When berlinite (AlPO4) (No. 154) is calculated with PBE, the calculated band gap is 5.8 eV. In experiments on AlPO4 (phase not stated), the optical gap is 8.1 eV.
When Sn2SiGeSe8 (P-1) (at 2 GPa) is calculated with revPBE, the calculated band gap is 0.0 eV.
We ran HSE06@PBE on AgAlAs2P2 (No. 5) (at 1.5 GPa) and found that its calculated band gap is 1.6 eV.
We ran PBE on HfGeZr2Se8 (No. 111) (remark: doubtful: the gap is so narrow that the bands may be crossed or inverted) and found that its calculated band gap is 0.1 eV.